First-principles data

When an isolated pair of neutral Ga and Pd atoms (lowest electronic state found, the interaction energy over the bare nuclei's repulsion) is calculated with scalar-relativistic r²SCAN (remark: not checked against measurements), the ratio of the interatomic potential to the unscreened nuclear Coulomb repulsion at 0.7 Å is 0.0219, the ratio of the interatomic potential to the unscreened nuclear Coulomb repulsion at 0.8 Å is 0.0152, the ratio of the interatomic potential to the unscreened nuclear Coulomb repulsion at 0.9 Å is 0.0107, the ratio of the interatomic potential to the unscreened nuclear Coulomb repulsion at 1 Å is 0.00753, the ratio of the interatomic potential to the unscreened nuclear Coulomb repulsion at 1.1 Å is 0.00521 and the ratio of the interatomic potential to the unscreened nuclear Coulomb repulsion at 1.2 Å is 0.00349.
We ran transition-state theory on HSE06-D3(BJ)//r²SCAN+rVV10 on AsH3 adsorbed on amorphous SiO2 with 4.1 OH per nm² (1.45 nm² cell) (remark: not checked against measurements; one patch of a glass that a learned potential made; the slab has a lower form) and found that its Arrhenius desorption activation energy of the intact molecule at 250 °C is 0.41 eV, its decadic logarithm of the molecular desorption rate constant in s⁻¹ at 150 °C is 9.7, its decadic logarithm of the molecular desorption rate constant in s⁻¹ at 250 °C is 10.6, its decadic logarithm of the molecular desorption rate constant in s⁻¹ at 350 °C is 11.3 and its decadic logarithm of the molecular desorption rate constant in s⁻¹ at 450 °C is 11.7.
We ran transition-state theory on rev-vdW-DF2//r²SCAN+rVV10 on the reaction C5H5* → C5H4* + H* (ligand's decomposition on a metal; following CpH → C5H5* + H) on bare Mo(110) (1.12 nm² cell) and found that its decadic logarithm of the kinetic constant for passing over the barrier, k in s⁻¹, at 100 °C is 3.3, its decadic logarithm of the kinetic constant for passing over the barrier, k in s⁻¹, at 200 °C is 5.5, its decadic logarithm of the kinetic constant for passing over the barrier, k in s⁻¹, at 300 °C is 6.9 and its decadic logarithm of the kinetic constant for passing over the barrier, k in s⁻¹, at 400 °C is 7.9.
We ran r2SCAN on the Σ13 (510)[001] symmetric tilt grain boundary in C11b MoSi2 (remark: not checked against measurements) and found that its work of separation into two free surfaces is 3.92 J/m2.
When the metathesis reaction IrF₆ + Zn(C₂H₅)₂ → Ir(C₂H₅)F₅ + Zn(C₂H₅)F in the gas phase is calculated with PW6B95-D3(BJ)//ωB97X-D3(BJ) (remark: not checked against measurements; one step's saddle wasn't found in DFT; strong spin-orbit coupling is left out), the transition-state enthalpy at 298 K (relative to the separated reactants, quartet path, step 2 of 2) is -131.1 kJ/mol.
When an O atom (bonded to 2 In and 3 Zn; to 2 In and 2 Zn without the defect; 3.31 Å from the defect) at interstitial H (charge +1; as a hydroxyl; nearest metals Zn at 2.2 Å, Zn at 2.4 Å, Zn at 2.5 Å, Ga at 2.5 Å and In at 2.7 Å) in non-crystalline In–Ga–Zn oxide with [In]:[Ga]:[Zn] = 1:1:2 is calculated with r2SCAN (remark: such values missed their lab check; a learned potential made the glass), the ¹⁷O NMR quadrupolar coupling parameter C_Q is 1.82 MHz and the EFG asymmetry parameter η is 0.76.
When subsurface H interstitial at the Si-terminated (112) surface of tetragonal WSi₂ (8 H* per cell, areal density 9.7 nm⁻², weakest-binding one moved to its minimum-energy site 2.15–4.3 Å under the surface, other H* staying adsorbed) is calculated with rev-vdW-DF2 (remark: this method missed its lab check on pure metals), the energy referenced to hydrogen adsorbed on the surface is 1.44 eV.
When a Sn dopant on an Al site in NiAl [Pm3̄m] is calculated with r2SCAN (remark: not checked against measurements), the dissolution energy of Sn with elemental bulk Sn and Al as reference states is 1.64 eV.
When the gas-phase reaction Ca(acac)2 → Ca(acac) + acac (acac: acetylacetonato) is calculated with a collision-limit estimate on r²SCAN-D4//PBE0-D3(BJ) (remark: not checked against measurements), the log10 of an upper bound on the high-pressure rate constant in s⁻¹ at 200 °C is -35.4, the log10 of an upper bound on the high-pressure rate constant in s⁻¹ at 300 °C is -25.6 and the log10 of an upper bound on the high-pressure rate constant in s⁻¹ at 400 °C is -18.7.
We ran rev-vdW-DF2 on ZrCpCl2 adsorbed on Si-terminated ZrSi2(021) (axes c < a < b) (remark: this method missed its lab check) and found that its formation energy w.r.t. Zr(s) + CH₄(g) + HCl(g) + H₂(g) is -0.53 eV.
When the reaction Ir(Cp)* + O* → Ir(cyclo[CCHCHCHCH])* + OH* on Ir(111) is calculated with rev-vdW-DF2 (remark: this method puts whole depositions too far uphill), the surface reaction energy ΔE, each adsorbate in its own cell is 0.88 eV.
We ran r2SCAN on a Zn atom (bonded to 5 O; 3.92 Å from the defect) at an O vacancy holding one H (charge -1; as H on metal; the missing O was bonded to 1 In and 3 Zn; nearest metals Zn at 1.8 Å, Zn at 2.2 Å, In at 2.3 Å, Zn at 2.5 Å and Zn at 3.1 Å) in amorphous In-Zn oxide (In:Zn = 1:5) (remark: not checked against measurements; a learned potential made the glass; it may ionize in a larger cell; metals trap two of the electrons, and in HSE06 such forms are almost never as stable as charge +1; without the cell's charged background, about 0.2 eV higher per unit of positive charge; with the core hole its sign may differ) and found that its initial-state Zn 1s core-level binding energy shift relative to the Zn average in the defect-free film is -0.06 eV and its ΔE_B(Zn 1s, initial state) with respect to the same site in the defect-free cell is -0.20 eV.
When the gas-phase reaction Zn(tBu)Cl → ZnHCl + Me2C=CH2 is calculated with ωB97M-V//PBE0-D3(BJ) (remark: not checked against measurements), the ΔH‡ (298 K), one step is 220.3 kJ/mol, the G_TS − G_reactants at 298 K and 1 bar, single step is 218 kJ/mol, the G_TS − G_reactants at 500 K and 1 bar, single step is 216 kJ/mol and the G_TS − G_reactants at 700 K and 1 bar, single step is 214 kJ/mol.
We ran rev-vdW-DF2//r²SCAN+rVV10 on the etch step *WOF2 + *F → WOF3(g) (the W is an adatom, and takes F from the terrace) on W(110) with a terrace F coverage of 3.5 nm⁻² (surface unit cell of 1.13 nm²) (remark: not checked against measurements) and found that its reaction energy with the adsorbed products as the final state is -0.06 eV and its energy of reaction forming the adsorbed product, lowest-energy structure found is -0.20 eV.
When an O atom (bonded to 1 In, 1 Ga and 2 Zn; 2.77 Å from the defect) at an O vacancy (charge 0; the missing O was bonded to 3 Ga; nearest metals Ga at 1.7 Å, Ga at 1.9 Å, Ga at 2.4 Å, Ga at 2.8 Å and Zn at 3.3 Å) in amorphous InGaZnO₄ generated with a cooling rate of 3 K/ps is calculated with r2SCAN (remark: not checked against measurements; a learned potential made the glass; with the core hole its sign may differ), the initial-state O 1s core-level binding energy shift relative to the O average in the defect-free film is 0.52 eV and the ΔE_B(O 1s, initial state) with respect to the same site in the defect-free cell is 0.35 eV.
We ran rev-vdW-DF2 on one Ti atom filling a single Ni vacancy 0.5 Å beneath the Ni/Si-terminated (111) facet of NiSi (off-site relaxation of Ti, indices for a cell with b < a < c) (remark: a host atom moved far off its site; metastable, as a structure with a displaced host atom lies lower) and found that its Δz of Ti from the topmost clean-surface atoms (positive outward) is -0.47 Å, its shift of Ti from its lattice site is 1.44 Å, its minimum Ti–Ni interatomic distance is 2.44 Å, its minimum Ti–Si interatomic distance is 2.49 Å, its Ti Bader charge is 1.18 e and its maximum host-atom displacement Δr_max is 1.47 Å.
When the reaction CN* → C* + N* on Si-terminated IrSi(011) (axes b < a < c) is calculated with RPBE//rev-vdW-DF2 (remark: not checked against measurements), the surface reaction energy ΔE, each adsorbate in its own cell is 2.20 eV.
When dissociative electron attachment to gas-phase CBr₂I₂ yielding CBr₂I⁻ + I is calculated with PBE0-D3(BJ)//ωB97X-D3(BJ) (remark: not checked against measurements), the thermochemical reaction threshold ΔE(0 K) is -0.68 eV.
We ran rev-vdW-DF2//r²SCAN+rVV10 on B₂H₆/wz-ZnO(101̄0), hydroxylated (terminal OH: 3.0 nm⁻², bridging OH: 3.0 nm⁻², H₂O: 3.0 nm⁻²) (coverage 0.75 per nm², reacted: 1 of its B on 1 O, rearranged, and in the adsorbate 1 B-H bond opened, and in the surface 1 O-H bond opened and 1 O-H bond formed) (remark: not checked against measurements; other products may be lower) and found that its reactive chemisorption energy, gas-phase reference (negative = exothermic) is -0.69 eV.
When the aqueous conversion of [Pt(SO4)(H2O)3] (square planar, singlet, ligand bound by 1 sulfuryl O) to [Pt(SO4)(H2O)2] (square planar, singlet, ligand bound by 2 sulfuryl O) (balanced by liquid water; ligand, in any protonation state: sulfate) is calculated with LC-ωPBE-D3(BJ)/SMD//B3LYP-D4 with no outer waters (remark: not checked against measurements), the ΔG° at 25 °C is 10.7 kJ/mol.
When the gas-phase reaction Al(CH3CH(CH3)O)(N(CH3)2)2 → Al(N(CH3)2)2(CH3CHO) + CH3 is calculated with a collision-limit estimate on CCSD(T)//PBE0-D3(BJ) with Lindemann falloff (remark: not checked against measurements), the log10 of an upper bound on the rate constant in s⁻¹ at 300 °C, in 100 Pa of N₂ is -12.9.
When a N–Si defect pair (N_{O}–Si_{In}) in bixbyite In₂O₃ [Ia3̄] (charge +3, spin 1/2, on the In site with 6 O at a mean 2.19 Å, about C1 symmetry, nucleus: In with 5 O at 2.09 to 2.31 Å, 3.56 Å from the atom with the most spin) is calculated with DD-PBE0 on HSE06 geometries (remark: the sign means little, as η is near 1), the quadrupolar coupling constant C_Q of ¹¹⁵In is 216 MHz.
When the reaction CNH2* → NH2* + C* on Cu(111) is calculated with harmonic transition-state theory on rev-vdW-DF2 (remark: this method missed its lab check on barriers), the log10 k_f(200 °C) in s⁻¹ is -12.4, the log10 k_f(300 °C) in s⁻¹ is -8.1, the log10 k_f(400 °C) in s⁻¹ is -5.0 and the log10 k_b (s⁻¹ per site, unit coverages) at 300 °C is 6.1.
When the reaction N-H* + Ru(tmm)(CO)3 → N-Ru(CO)3(tmm·H)* (Ru(tmm)(CO)3 = tricarbonyl(trimethylenemethane)ruthenium) at a full inhibitor layer of butylamine (bound by BuNH2 → C4H11N*; 1.7 per nm²), less one molecule per cell, on amorphous Si₃N₄ with 4.3 NH₂ and 4.3 NH per 100 Å² of surface (1.16 nm² surface unit cell) is calculated with rev-vdW-DF2//r²SCAN+rVV10 (remark: not checked against measurements; a lower path may exist; from a constrained structure, not a true saddle; its edge-sharing tetrahedra may be unusually reactive; one patch of a glass that a learned potential made; the slab has a lower form; the true top may be higher), the apparent activation energy relative to the separated reactants is 0.30 eV, the activation energy E_a referenced to the adsorbed state is 0.93 eV and the inhibitor-induced shift in transition-state energy (inhibited minus uninhibited surface, each at its best site) is -0.09 eV.
We ran rev-vdW-DF2 on CHC(CF₃)O on Rh(211) and found that its Bader charge on the adsorbate (net) is -0.64 e, its adsorption-induced work function change at a coverage of one adsorbate per 1.07 nm² is 0.45 eV and its highest harmonic vibrational frequency of the adsorbate is 2995 cm^-1.
We ran HSE06-D3(BJ)//r²SCAN+rVV10 on the reaction [C4H9O3P]H* + Ru(EtCp)2 → [C4H9O3P]Ru(EtCp)* + EtCpH (Ru(EtCp)2 = bis(ethylcyclopentadienyl)ruthenium) at a full inhibitor layer of butylphosphonic acid (bound by BuPO3H2 + H* → PC4H10O3* + H2; 5.1 per nm²), less one molecule per cell, on 2×1-reconstructed Si(100) with both atoms of each dimer terminated by one H apiece (1.18 nm² surface unit cell) (remark: not checked against measurements) and found that its reaction energy to the adsorbed products, relative to the separated reactants is 2.12 eV and its reaction energy including product desorption, relative to the separated reactants is 3.04 eV.
We ran B2GP-PLYP-D3(BJ)//ωB97X-D3(BJ) on the removal of OH from gaseous MoCl(OH) to leave MoCl (remark: not checked against measurements) and found that its bond dissociation energy at 0 K is 4.09 eV.
When a surface Ru atom (bonded to 9 Ru, and to Cl of the adsorbate; level with the adsorbate-free surface's top heavy atom; one of 6 alike) beside reacted GaCl3 (split into ClGa (on Ru) and 2 × Cl (on Ru)) on bare (0001)-oriented ruthenium surface (adsorbed at a surface density of 0.99 × 10¹⁴ per cm²) is calculated with r²SCAN+rVV10 (remark: other products may be lower), the Ru-Ru bond length (min) is 2.58 Å, the d_max(Ru–Ru) is 2.73 Å and the Ru–Cl bond length to the adsorbate is 2.47 Å.
We ran scalar-relativistic r²SCAN on the isolated neutral Ni–Sn diatomic system (lowest-energy state found, with respect to the isolated atoms) (remark: not checked against measurements) and found that its interaction energy ΔE_int at 2.2 Å is -2.384 eV.
We ran r²SCAN+rVV10 on a free-standing (111) film of 5 cation layers cut from monoclinic (P21/c) ZrO2 (bare) (remark: not checked against measurements) and found that its bond length averaged over cation layer 1 as counted from each of the two surfaces is 2.115 Å, its bond length averaged over cation layer 2 as counted from each of the two surfaces is 2.139 Å and its bond length averaged over cation layer 3 as counted from each of the two surfaces is 2.140 Å.
We ran ωB97M-V//ωB97X-D3(BJ) on dissociative electron attachment to gas-phase Mo(PF₃) giving PF₃⁻ and Mo (remark: not checked against measurements; a ground state's spin is unsure) and found that its thermochemical reaction threshold ΔE(0 K) is 0.41 eV.
We ran r²SCAN+rVV10 on the reaction SiH2* → SiH* + H* (decomposition of an adsorbed fragment; the group's H moves to a surface Ge atom that is two bonds from its site) bridging the two atoms of one dimer (Ge and Sn) on Ge(001)-(2×1), bare except at the reaction site (surface cell area 2.56 nm²) (remark: not checked against measurements; the surface rearranged as it relaxed) and found that its Δ_rE is 0.44 eV.